Simulation summary

r²SCAN predicts that ZrPtCuZn [F-43m] has a states at the Fermi level per eV per atom of its element (Zr 4d) of 1.33, a states at the Fermi level per eV per atom of its element (Pt 5d) of 0.25, a states at the Fermi level per eV per atom of its element (Cu 3d) of 0.22 and a states at the Fermi level per eV per atom of its element (Zn 3d) of 0.010.
r²SCAN gives CeRhSi3 [I4mm] a nearest neighbours (Rh–Si) of 2.36 Å and a nearest neighbours (Ce–Si) of 3.10 Å.
r2SCAN+rVV10 gives C14H14AgN5O3 [P2/c] a mean electron effective mass of 5.20 electron masses.
r2SCAN+rVV10 gives Ba4SbTe2 [I4_1/amd] a formation energy of -1.58 eV per atom.